{"formula": "reaction MoHCp2* → MoH(Cp)* + (Cp)* on Mo(321)", "xc": "harmonic transition-state theory on optB88-vdW//rev-vdW-DF2", "remark": "the same calculation in rev-vdW-DF2 missed its lab check on barriers; an adsorbate's ring lies on the surface, and has nearly left its metal", "log10 of the forward rate constant in s⁻¹ (200 °C)": 10.9, "log10 of the forward rate constant in s⁻¹ (300 °C)": 11.2, "log10 of the forward rate constant in s⁻¹ (400 °C)": 11.5}
{"formula": "ALD surface step HCOOH* + Cl* → HCOO* + HCl* on Ru(0001) with 5.9 nm⁻² of preadsorbed Cl", "case": "1.02 nm² surface supercell", "xc": "harmonic transition-state theory on r2SCAN+rVV10//rev-vdW-DF2", "remark": "the same calculation in rev-vdW-DF2 missed its lab check on clean surfaces' barriers; the saddle is mainly another motion than the bond's breaking", "log10 of the forward rate constant in s⁻¹ (200 °C, per site at unit coverages)": 3.3, "log10 of the forward rate constant in s⁻¹ (300 °C, per site at unit coverages)": 4.9, "log10 of the forward rate constant in s⁻¹ (400 °C, per site at unit coverages)": 5.9, "log10 of the backward rate constant in s⁻¹ (300 °C, per site at unit coverages)": 6.9}
{"formula": "surface reaction HCHO_ads → CH2_ads + O_ads on Ir(111) with 7.8 × 10¹⁴ cm⁻² of preadsorbed CO", "case": "1.03 nm² surface supercell", "xc": "harmonic transition-state theory on rev-vdW-DF2", "remark": "this method missed its lab check on clean surfaces' barriers; the layer rearranges into a higher form than its reference, and a lower one may exist", "log10 of the forward rate constant in s⁻¹ (200 °C)": 1.4, "log10 of the forward rate constant in s⁻¹ (300 °C)": 3.4, "log10 of the forward rate constant in s⁻¹ (400 °C)": 4.8, "log10 of the backward rate constant in s⁻¹ (300 °C, per site at unit coverages)": 4.1, "log10 of the reaction probability per collision from the gas (300 °C, if the layer doesn't block it)": -8.3}
{"formula": "reaction Rh(acac)(CO)2* → Rh(acac)(CO)* + CO* on Rh(211) precovered with 7.3 CO per nm²", "case": "1.78 nm² cell, acac: acetylacetonate", "xc": "harmonic transition-state theory on optB88-vdW//rev-vdW-DF2", "remark": "the same calculation in rev-vdW-DF2 missed its lab check on clean surfaces' barriers; may be too fast, as any rise to the separated fragments isn't counted", "log10 of the forward rate constant in s⁻¹ (200 °C)": 10.5, "log10 of the forward rate constant in s⁻¹ (300 °C)": 10.9, "log10 of the forward rate constant in s⁻¹ (400 °C)": 11.2, "log10 of the reaction probability per collision from the gas (300 °C, if the layer doesn't block it)": 0.0}
{"formula": "adsorbed AlCl3 → adsorbed AlCl2 + adsorbed Cl on Al/Ni-terminated NiAl(110) bearing 1.2 iPr-amd ligands per nm²", "case": "1.64 nm² cell, iPr-amd: N,N'-diisopropylacetamidinate", "xc": "harmonic transition-state theory on r2SCAN+rVV10//rev-vdW-DF2", "remark": "the same calculation in rev-vdW-DF2 missed its lab check on clean surfaces' barriers; the barrier may be too high, as the path starts above the reactants' lowest state; may be too fast, as any rise to the separated fragments isn't counted", "log10 of the forward rate constant in s⁻¹ (200 °C)": 7.0, "log10 of the forward rate constant in s⁻¹ (300 °C)": 8.0, "log10 of the forward rate constant in s⁻¹ (400 °C)": 8.7, "log10 of the reaction probability per collision from the gas (300 °C, if the layer doesn't block it)": 0.0}
{"formula": "reaction Ni(EtCp)2* → Ni(EtCp)* + (EtCp)* on Ni/Si-terminated NiSi(111) precovered with 3.9 I per nm²", "case": "1.54 nm² surface supercell", "xc": "harmonic transition-state theory on optB88-vdW//rev-vdW-DF2", "remark": "the same calculation in rev-vdW-DF2 missed its lab check on clean surfaces' barriers; the barrier may be too high, as the path starts above the reactants' lowest state; may be too fast, as any rise to the separated fragments isn't counted", "log10 of the forward rate constant in s⁻¹ (200 °C)": -1.9, "log10 of the forward rate constant in s⁻¹ (300 °C)": 0.6, "log10 of the forward rate constant in s⁻¹ (400 °C)": 2.3}